Computed values

Task: estimate the PBEsol result for Fr6H2BrCl3 (space group Cm).
Answer: average high-frequency dielectric constant 2.899 and isotropically averaged refractive index n(λ → ∞) 1.702

Task: estimate the PBEsol result for Nb2Co3Ni3 (space group C222).
Answer: cell volume per atom 12 Å³ per atom

Task: estimate the r2SCAN result for Sr2MnO2Cl2 (space group I4/mmm) (remark: without LO-TO splitting).
Answer: highest Γ-point phonon frequency 492 cm⁻¹

Q: What does rVV10 give for SnVS3Se (space group P3m1) (remark: without LO-TO splitting)?
A: The highest Γ-point phonon frequency is 326 cm⁻¹.

Task: estimate the PBEsol result for CaZn5O6 (space group C222) (remark: doubtful).
Answer: static dielectric constant ε0 10

Task: estimate the PBEsol result for TaNbCo6Al4 (space group I4/mmm) ((001)-plane biaxial strain: -1.5%).
Answer: cell volume per atom 12 Å³ per atom

Task: estimate the revTPSS result for ZrVNbN3 (space group P3m1) (remark: doubtful: it includes the strain energy of another functional's geometry).
Answer: enthalpy of formation -1.2 eV per atom

Q: What does HISS give for RbSnInBr5Cl (space group P1) (remark: doubtful: the cells may differ in a second way, such as a distortion that only some of them made, so their differences needn't come from the stated change)?
A: The calculated bandgap is 3.7 eV.

Task: estimate the HSE06 result for Sr2CrNbO6 (space group C2/m) (remark: not the ground state).
Answer: cell volume per atom 12 Å³ per atom

Q: What does Stillinger-Weber (force field) give for CdZn3Se3Te (space group P3m1) (under uniaxial strain of -0.75% in the [11-20] direction)?
A: The strain energy Es is 0.415 meV atom⁻¹ and the σ_uniaxial (tensile > 0) is -0.700 GPa.

Q: What does SevenNet-0 (machine-learned potential) give for BaAg2SiTeS2Se (space group Cm)?
A: The enthalpy of formation is -0.8 eV per atom.

Q: What does PBEsol give for BaSr2Ga3Sn3H3 (space group R3)?
A: The enthalpy of formation is -0.5 eV per atom.

Q: What does PBEsol give for VWIrPt (space group Pmmm)?
A: The wavenumber of the lowest-lying optical phonon at the Brillouin zone centre (negative if imaginary) is 88.81 cm⁻¹, the EPC constant λ is 0.356 and the electronic mean free path ℓ at room temperature is 9.361 nm.

Task: estimate the MS2 result for Ge2Si (space group P-3m1).
Answer: calculated bandgap 0.7 eV

Q: What does rev-vdW-DF2 give for TaNTe (space group R-3m)?
A: The electronic density of states near the Fermi level (within about 0.2 eV) is 0.306 states/eV per atom.

Q: What does PBEsol give for BaMg2AgAl (space group I4mm)?
A: The elastic constant C33 is 41.55 GPa, the elastic constant C44 is 15.01 GPa, the direction-averaged Drude plasma frequency is 3.891 eV, the intraband plasma frequency ωp (E ∥ ab) is 3.554 eV, the intraband plasma energy for polarisation parallel to the c axis is 4.490 eV and the direction-averaged ρλ is 16.88 10⁻¹⁶ Ω m².

Task: estimate the HSE06 result for RbLiPdF6 (space group P312).
Answer: calculated min. direct gap 4.605 eV

Task: estimate the HSE06 result for RbKBr2 (space group Fm-3m) (at the lattice parameters of RbKCl2).
Answer: wavenumber of the lowest-lying optical phonon at the Brillouin zone centre (negative if imaginary) 105.1 cm⁻¹

Q: What does PBEsol give for BiSb5O8S (space group P1)?
A: The enthalpy of formation is -1.2 eV per atom.

Task: estimate the r2SCAN result for CsNaMg2As2 (space group P4mm).
Answer: enthalpy of formation -0.8 eV per atom

Task: estimate the r2SCAN result for Cu2InScO4 (space group C2/m).
Answer: calculated min. direct gap 1.612 eV

Task: estimate the mBEEF result for rhombohedral BaTiO3 (space group R3m) (+1% biaxial strain in the (10-10) plane).
Answer: strain energy Es 1.345 meV atom⁻¹ and average in-plane normal stress (+ tensile, − compressive) 1.965 GPa

Task: estimate the PBEsol result for MgZnO2 (space group P-4m2) (under uniaxial strain of +2% in the [001] direction).
Answer: strain energy Es 0.667 meV atom⁻¹ and σ_uniaxial (tensile > 0) 1.087 GPa

Q: What does PBEsol give for MgZn5CdO7 (space group Cm)?
A: The cell volume per atom is 12 Å³ per atom.

Q: What does r2SCAN give for Ga6AlP5As2 (space group R3m)?
A: The calculated min. direct gap is 1.694 eV.

Q: What does r2SCAN give for ScAlN2 (space group P3m1) ((0001)-plane biaxial strain: -1.6%)?
A: The cell volume per atom is 12 Å³ per atom.

Task: estimate the vdW-DF3-opt1 result for K2ScH5 (space group P4/mmm).
Answer: θD^el 324.6 K

Task: estimate the evGW@r2SCAN result for Na2LaBiTeS3 (space group Pm) (under uniaxial strain of +1% in the [001] direction).
Answer: calculated bandgap 3.1 eV

Q: What does PET-OMAD-S (machine-learned potential) give for ScGaAl2N4 (space group Cmmm) (under uniaxial strain of -0.75% in the [100] direction)?
A: The strain energy Es is 0.648 meV atom⁻¹ and the σ_uniaxial (tensile > 0) is -3.072 GPa.

Task: estimate the AM05 result for Mo2BP (space group P63/mmc).
Answer: enthalpy of formation -0.5 eV per atom

Task: estimate the WC result for CdY3N (space group Pmmm).
Answer: electronic density of states near the Fermi level (within about 0.2 eV) 0.761 states/eV per atom

Q: What does rVV10 give for HfMo2O8 (space group P-3m1) (remark: doubtful: it relaxed to a cell whose proportions differ from the given one's by over 8%)?
A: The average electron effective mass is 0.93 mₑ.